Computed values

Within r2SCAN, with a core hole, Cs2ZrF6 in P-3m1 (element: Cs) is found to have an average Cs 3d5/2 binding energy (core-hole method) of 720.90 eV and a range of Cs 3d5/2 core-level binding energies across sites of 0.00 eV.